Calculated properties

HSE06 ΔSCF on r2SCAN geometries gives La on Al's site next to Si on Al's site in α-Al2O3 in R-3c (charge +1, atom: Si with 6 O at 1.81 to 1.84 Å, part of the defect) (remark: such values missed their lab check; the frozen core may make Si's shifts 10 to 20% too large) a core-level Si 2p binding-energy shift (relative to Si on Al's site at charge +1) of -0.26 eV.
RPBE//rev-vdW-DF2 gives SiCl₄ on Co/Si-terminated CoSi(100) at an EtCp precoverage of 1.9 per nm² (A = 1.56 nm²) (remark: the same calculation in rev-vdW-DF2 missed its lab check on clean surfaces; the clean surface's cell may differ in width) a change in adsorption energy from the clean surface (positive if weaker) of 0.29 eV.
PBEsol ΔSCF on r2SCAN+rVV10 geometries predicts that a C atom (bonded to H, 2 C and Ru; C-C 1.44 to 1.48 Å, C-Ru 2.14 Å; one of 2 alike) of intact adsorbed Ru(EtCp)2 on bare Pd(111) (coverage 0.95 per nm²) (remark: not checked against measurements; partly dissociated, with a bond stretched by over 18%) has a core-level C 1s binding-energy shift (relative to C bonded to H, 2 C and Ru in gaseous Ru(EtCp)2, a mean over 2 such atoms, after adding the adsorbate-free surface's work function) of -0.51 eV.
r2SCAN molecular dynamics gives one impact of a neutral 35 eV Ar atom on initially adsorbate-free p(2×2) asymmetric-dimer Si(100) slab with Cl added at an areal density of 10.2 nm⁻² (normal incidence, impact parameter 1.55 Å to Cl (0.7 Å below the top) and 1.81 Å to another Cl (1.9 Å below the top), slab at 0 K, at the instant of peak force on the projectile) (remark: one trajectory, not a mean) a force on the projectile of 19.2 eV/Å, a distance from the projectile to the nearest Cl atom of 1.84 Å, a depth of the projectile (below the host's highest atom, negative above it) of 1.38 Å and a kinetic energy of the projectile of 17.75 eV.
HSE06 ΔSCF on r2SCAN+rVV10 geometries gives an O atom (in a molecule with no bond to the surface; bonded to H and C; donating an H bond to O) of intact adsorbed CF3COOH on (101)-oriented α-cristobalite SiO₂ with surface concentrations of 2.4 × 10¹⁴ OSi(CH3)3/cm² and 2.4 × 10¹⁴ OH/cm² (areal coverage of 0.61 per square nanometer) (remark: its lab check passed, but had no case like this; one of several forms of this termination; at best metastable, as a reacted form is lower) a core-level O 1s binding energy (from the vacuum level of the adsorbate-free surface, calibrated to one measured line) of 539.28 eV and a core-level O 1s binding-energy shift (relative to the substrate's own line) of 2.05 eV.
transition-state theory on PBEsol with r2SCAN+rVV10's prefactor gives a single Al adatom on monolayer WS2 under 3% of biaxial tension (remark: the same calculation in r2SCAN+rVV10 missed its lab check on barriers) a rate per path of hopping in the easiest direction (25 °C) of 3.7e+07 s⁻¹, a rate per path of hopping in the easiest direction (100 °C) of 3.8e+08 s⁻¹, a rate per path of hopping in the easiest direction (250 °C) of 5.6e+09 s⁻¹ and a rate per path of hopping in the easiest direction (400 °C) of 2.5e+10 s⁻¹.
r2SCAN ΔSCF predicts that Sr_Zr-Cl_O in monoclinic ZrO₂ (charge -1, on the O site with 3 Zr at 2.05 to 2.16 Å, atom: Zr with 6 O at 2.04 to 2.22 Å and 1 Cl at 2.48 Å, 2.5 Å from the defect) (remark: such values missed their lab check, which had only other elements) has a core-level Zr 3d binding-energy shift (relative to the perfect crystal) of -0.24 eV, an initial-state part of the Zr 3d shift (relative to the perfect crystal) of -0.18 eV and a final-state (screening) part of the Zr 3d shift (relative to the perfect crystal) of -0.06 eV.
transition-state theory with Eckart tunneling on ωB97M-V//ωB97X-D3(BJ) predicts that the gas-phase ligand-exchange reaction SiF₃CH₃ + Al(CH₃)₃ → SiF₂(CH₃)₂ + Al(CH₃)₂F (remark: not checked against measurements) has a log10 of the reaction probability per collision (100 °C, high-pressure limit) of -12.9, a log10 of the reaction probability per collision (200 °C, high-pressure limit) of -11.5, a log10 of the reaction probability per collision (300 °C, high-pressure limit) of -10.5 and a log10 of the reaction probability per collision (400 °C, high-pressure limit) of -9.8.
rev-vdW-DF2 gives the reaction SiH3Br* → SiH2Br* + H* on Si/Ti-terminated C54-TiSi2(131) (axes a < b < c) (remark: this method missed its lab check; it probably has a faster way to split) an activation barrier from the adsorbed reactant of 0.02 eV and an energy of the transition state relative to the gas-phase reactant of -1.66 eV.
PBEsol at r2SCAN's lattice gives F on C's site next to Ti on Si's site in 4H-SiC in P63mc (4H polytype, charge 0, C1 but nearly Cs symmetry, atom: the defect's F, with 1 Si and 1 Ti as neighbours) a single-atom (Einstein) wavenumber (stiffest axis, with all other atoms held) of 676 cm-1.
rev-vdW-DF2 gives atomic I adsorbed on Al-terminated γ-TiAl(110) precovered with 7.3 I per nm² (A = 1.37 nm²) (remark: the surface itself rearranges; the layer has a lower arrangement that the search missed; the search may have missed a lower arrangement of the layer; may include a further rebuilding of the surface) a net Bader charge on the adsorbate of -0.68 e, a work function change on adsorption of -0.34 eV and a highest harmonic wavenumber of the adsorbate of 116 cm-1.
r2SCAN on r2SCAN+rVV10 geometries predicts that the reaction Si-CH3 + HBr → Si-Br + CH4 of one molecule with one Si-CH3 bond in porous organosilicate glass (SiCOH) with two methyl groups to three Si (modelled as Si27C18O45H54) (at one 1.84 Å bond picked as typical, with the attacked Si bonded to 3 O and 1 C, and the leaving C to 3 H and 1 Si at angles of 110°, 110° and 112° to the bond) (remark: not checked against measurements; the glass is a bond-switching model) has an energy of the molecule beside the bond before it reacts (relative to the free gas and the empty glass) of -0.16 eV.
HSE06 predicts that Y_Hf-F_O in hafnon (HfSiO₄) (charge -1, spin 1/2, about Cs symmetry, nucleus: Y with 7 O at 2.20 to 2.37 Å and 1 F at 2.34 Å, part of the defect, 4.19 Å from the atom with the most spin) (remark: this charge is never the stable one; the isotropic part lacks core polarization) has an isotropic ⁸⁹Y hyperfine coupling a of -0.07 MHz and an axial ⁸⁹Y hyperfine coupling b (A∥ = a + 2b) of -0.02 MHz.
harmonic transition-state theory on optB88-vdW//rev-vdW-DF2 predicts that Si₂Cl₆(ads) → SiCl₂SiCl₃(ads) + Cl(ads) on Si-terminated NbSi₂(101̄2), CH₃-precovered at 6.5 nm⁻² (A = 1.53 nm²) (remark: the same calculation in rev-vdW-DF2 missed its lab check on clean surfaces' barriers; the surface itself rearranges; the layer rearranges into a higher form than its reference, and a lower one may exist; may include a further rebuilding of the surface; any barrier to entering the layer is left out; no saddle, and the path may rise further; may be too fast, as any rise to the separated fragments isn't counted) has a log10 of the reaction probability per collision from the gas (300 °C, if the layer doesn't block it) of -14.1.
HSE06 predicts that vanadium (V, which isn't a vacancy) on Mg's site in MgO in Fm-3m (charge +1, spin 1, about D4h symmetry) has a net spin on all the Mg atoms of 0.01 electrons, a net spin on all the O atoms of 0.14 electrons and a net spin on all the V atoms of 1.85 electrons.
HSE06 gives Ag on Zn's site next to a vacancy of O in wurtzite ZnO in P63mc (net spin 1 μB at charge 0 and 0 μB at charge -1) (remark: one charge is never the lowest (negative U); such barriers missed their lab check, and real ones can be far lower) a classical capture barrier from the configuration-coordinate curves (electron capture at charge 0) of 0.00 eV, a Marcus capture barrier (electron capture at charge 0) of 0.01 eV and a Marcus capture barrier (hole capture at charge -1) of 0.23 eV.
ωB97M-V/C-PCM//B3LYP-D4 gives Si–N bond cleavage by aqueous HF₂⁻ in the silicon nitride cluster model Si(NH₂)₃-NH₂ (1 M etchant, 2 more waters treated explicitly, associative channel, distinct from the lowest-lying path found) (remark: this method missed its lab check; ωB97M-V's Si-N barriers are far below those from measured etch rates) a Gibbs energy barrier at 25 °C (largest rise from the reactants or any minimum reached first) of 60.2 kJ/mol.
DLPNO-CCSD(T)/CBS//B3LYP-D4 plus ωB97M-V/SMD solvation predicts that the solution-phase reaction NH₂OH + SiH(OH)(SiH₃)₂ → SiH(OH)(ONH₂)(SiH₃) + SiH₄ (solvent: water) (in pure water, 1 M undissociated molecules, continuum solvation only) (remark: checked against only a few measurements) has a Gibbs energy of reaction at 25 °C of -96.8 kJ/mol.
rev-vdW-DF2 gives SiH₃SiHSiH₃ on NiSi(111) (Ni/Si termination) precovered by 1-dimethylamino-2-propoxide at 1.9 per nm² (1.54 nm² cell, dmap: 1-dimethylamino-2-propoxide) (remark: the layer has a lower arrangement that the search missed) a net Bader charge on the adsorbate of -0.20 e, a work function change on adsorption of 0.68 eV and a highest harmonic wavenumber of the adsorbate of 2176 cm-1.
r2SCAN ΔSCF on r2SCAN+rVV10 geometries predicts that a Si atom (bonded to 3 C and Cl) of intact adsorbed SiMe3Cl on bare anatase TiO2(101) (coverage 0.86 per nm²) (remark: its lab check passed, but had no case like this; at best metastable, as a reacted form is lower) has a core-level Si 2p3/2 binding energy (from the vacuum level of the adsorbate-free surface, calibrated to one measured line) of 106.80 eV.
rev-vdW-DF2 gives MoO₂Cl₂_ads + H_ads → MoO₂Cl_ads + HCl_ads on the Si-terminated tetragonal MoSi₂(112) surface pre-covered by 7.3 hydrogen atoms per square nanometre (A = 1.24 nm²) (remark: this method missed its lab check on clean surfaces' barriers; the surface itself rearranges; the layer rearranges into a higher form than its reference, and a lower one may exist; an adsorbed state may be short-lived; it may split as it lands; the barrier may be far too high, as the path may not begin at the reactant's lowest pose) an activation barrier from the separately adsorbed reactants of 2.91 eV.
r2SCAN+rVV10 on rev-vdW-DF2 geometries predicts that an ordered monolayer of the thiol C10H5F17S (R-SH → RS* + H*, R = 1H,1H,2H,2H-perfluorodecyl, H* on a surface anion) on pristine (010) surface of β-Ga₂O₃ (remark: not checked against measurements; the uncoated surface has a lower, rebuilt form; a small difference, which magnifies errors) has a reaction energy per added molecule (on going from 1.46 to 2.91 per nm², negative if favourable) of -2.8 eV.
HSE06 gives the point defect Niᵢ in MgZnO₂ in #26 (ordered alloy) (remark: a lower state may be missing; less sure for a partly filled d or f shell; the host's gap may be too narrow; this method missed its lab check) a transition level above valence band (+2/+1) of 2.60 eV, a transition level below conduction band (+2/+1) of 1.27 eV, a transition level above valence band (+1/0) of 3.35 eV and a transition level below conduction band (+1/0) of 0.51 eV.
DD-PBE0 on r2SCAN+rVV10 geometries predicts that perovskite SrHfO₃ with 1 In_Hf and 1 Ta_Hf substitutions in 8 formula units (lowest-energy configuration found, relaxed to zero stress, space group P1̄) (remark: not checked against measurements) has a calculated band gap of 5.35 eV.
HSE06 predicts that Hᵢ-Ta_Hf in monoclinic HfO₂ (μ_tot(q = -1) = 1 μB, μ_tot(q = -2) = 2 μB, q = -1 in a metastable atomic configuration) (remark: the pair isn't bound at some charges; the host also self-traps holes; such energies were too low in their lab check) has a vertical emission energy if radiative (hole capture at charge -2) of 4.44 eV.
r2SCAN+rVV10 gives polar orthorhombic HfO₂ (space group Pca2_1) with 3.12% of the cations replaced by Sr and 6.25% by Ta (no applied stress, Hf₂₉Ta₂SrO₆₄ quasirandom supercell (one configuration), homogeneous reversal via polar-spacer layer interchange) (remark: another path to the same state is lower) a volume per cation site (at the transition state) of 35.37 Å³ and a calculated band gap (at the transition state) of 4.61 eV.
r2SCAN+rVV10 gives polar orthorhombic (Pca21) HfO2 with Y on 6.25% of the cation sites and Nb on 6.25% of the cation sites ((001) film at -2% biaxial strain, one quasi-random Hf28Y2Nb2O64 cell, uniform polarization reversal through the tetragonal structure) a mean travel of the anions relative to the cations of 0.599 Å and an effective charge of an anion over its travel of -2.03 e.
r2SCAN with HSE06 band edges gives the point defect Li_Zn in ordered inverse spinel Zn₂SnO₄ in #91 (Wyckoff site 4a, coordination number 6 with O ligands, mean distance 2.12 Å, optimal growth conditions for this dopant, elemental-referenced chemical potentials -2.93 eV (Li) and -2.18 eV (Zn)) (remark: not checked against measurements) a formation energy with Fermi level at valence band top (charge +1) of 1.61 eV, a formation energy with Fermi level at valence band top (charge -1) of 2.69 eV and a formation energy with Fermi level in mid gap of 1.05 eV.
LAK with a full core hole on r2SCAN geometries predicts that an O atom (of a hydroxyl; neighbours Ga at 1.96 Å (which has 5 O), Ga at 2.09 Å (5 O), In at 2.19 Å (6 O); H at 0.989 Å; 0.99 Å from the defect) at interstitial H (charge +1; as a hydroxyl; nearest metals Ga at 2.6 Å, Ga at 2.6 Å, In at 2.7 Å, Zn at 2.8 Å and Ga at 2.8 Å) in amorphous In-Ga-Zn-O (In:Ga:Zn = 2:3:1) (broadened by 1 eV, energy scale aligned to the experimental peak of ZnO) (remark: not checked against measurements; a learned potential made the glass; includes a lasting rearrangement of the glass) has a peak cross-section of the O K-edge absorption (1st of 3 peaks) of 0.97 Mb, a peak cross-section of the O K-edge absorption (2nd of 3 peaks) of 1.01 Mb and a peak cross-section of the O K-edge absorption (3rd of 3 peaks) of 1.08 Mb.
ωB97X-D3(BJ) predicts that gaseous VH(OEt)3⁻ (triplet, anion of: triethoxohydridovanadium) has a Hirshfeld charge on the V atom of 0.35 e, a Hirshfeld charge on the lone H on the central V of -0.20 e, a Hirshfeld charge on each ethoxo ligand of -0.38 e, a Hirshfeld spin population on the V atom of 1.86, a Hirshfeld spin population on the lone H on the central V of 0.01 and a Hirshfeld spin population on each ethoxo ligand of 0.04.
r2SCAN gives an O atom (of a hydroxyl; neighbours Ga at 1.94 Å (which has 5 O), Ga at 2.02 Å (5 O); H at 0.974 Å; 0.97 Å from the defect) at interstitial H (charge +1; as a hydroxyl; nearest metals Ga at 2.4 Å, Ga at 2.5 Å, Ga at 2.9 Å, In at 3.0 Å and Ga at 3.1 Å) in amorphous oxide of In and Ga in the atomic ratio 1:5 (remark: not checked against measurements; a learned potential made the glass; includes a lasting rearrangement of the glass; without the cell's charged background, about 0.2 eV higher per unit of positive charge; with the core hole its sign may differ) an initial-state O 1s binding-energy shift (relative to its element's mean in the defect-free film) of 0.64 eV and an initial-state O 1s binding-energy shift (relative to the same atom without the defect) of 0.93 eV.
harmonic transition-state theory on optB88-vdW//rev-vdW-DF2 predicts that the HCOOH* → COOH* + H* step on ruthenium(101̄5) carrying 2.4 preadsorbed N,N'-dimethylacetamidinate (Me-amd) ligands per nm² (1.69 nm² cell, Me-amd: N,N'-dimethylacetamidinate) (remark: the same calculation in rev-vdW-DF2 missed its lab check on clean surfaces' barriers; no saddle, as the path falls straight to the products) has a log10 of the forward rate constant in s⁻¹ (200 °C) of 11.0, a log10 of the forward rate constant in s⁻¹ (300 °C) of 11.1, a log10 of the forward rate constant in s⁻¹ (400 °C) of 11.2 and a log10 of the backward rate constant in s⁻¹ (300 °C, per site at unit coverages) of 2.8.